YPuS₃ (space group Pnma) | r2SCAN | magnetisation 0.52 T